DFT results

| formula | case | functional | remark | nearest Si neighbour distance from the Al solute [Å] | nearest Ta neighbour distance from the Al solute [Å] | nearest Mo neighbour distance from the Al solute [Å] | Bader charge on the Al solute atom [e] | site volume of the Al solute from Voronoi tessellation [Å^3] |
|---|---|---|---|---|---|---|---|---|
| Al substituting for Mo at the coincidence interface of tetragonal MoSi2(110) with Ta-terminated WC-type TaN(0001) | most stable site, one solute atom per 0.71 nm², matched at 4:9 surface cells, rotated by 0.1°, TaN strained by 2.8% and 2.5% | r2SCAN | an idealized interface, with no sites tried inside the TaN | 2.42 | 2.69 | 2.91 | 1.44 | 14.5 |